First-principles data

| Crystal | Case | Functional | Remark | est. post-escape outward K.E. of InCl(OH) (recoil energy 14.02 eV) [eV] | est. post-escape outward K.E. of InCl(OH) (recoil energy 14.5 eV) [eV] |
|---|---|---|---|---|---|
| rearranged form of amorphous InGaZnO4 with OH, then modified (OH replaced by Cl: 3.4 per nm²) | recoil ejection of InCl from the surface, kick along the outward normal to the group InCl as a whole, which has 4 In-O bonds to the surface and whose In lies 1.89 Å below the highest atom, 1.16 nm² cell at 0 K | r2SCAN molecular dynamics | not checked against measurements; a learned potential made the glass | 1.18 | 2.38 |